Calculated properties

At the DFT (PBE) level, monoclinic Mg2ScGa3O8 [Cm] (-1.5% biaxial strain parallel to (001)) shows a maximum first-shell Ga–neighbour separation r_max of 2.103 Å and a strain perpendicular to the (001) plane of 1.673 %. According to DFT (PBEsol), InGaSeTe [Ima2] (+1% biaxial strain in the (001) plane) has a maximum first-shell Ga–neighbour separation r_max of 2.656 Å and a strain perpendicular to the (001) plane of -0.735 %. At the DFT (PBEsol) level, Y4Sc2InGaN8 [Cm] (-3.6% biaxial strain in the (001) plane) shows a maximum first-shell Ga–neighbour separation r_max of 2.200 Å and a strain perpendicular to the (001) plane of 2.251 %. According to DFT (PBE), CsGaS2-mC16 [C2/c] (-2.4% biaxial strain parallel to (001)) has a maximum first-shell Ga–neighbour separation r_max of 2.324 Å and a strain perpendicular to the (001) plane of 1.348 %.